Sc₂Zr₂Rh₃ in R3̄m by r2SCAN => imaginary part of the interband dielectric function at 0.5 eV 27, imaginary part of the interband dielectric function at 0.75 eV 23, imaginary part of the interband dielectric function at 1 eV 26, imaginary part of the interband dielectric function at 1.25 eV 26, imaginary part of the interband dielectric function at 1.5 eV 25, imaginary part of the interband dielectric function at 2 eV 18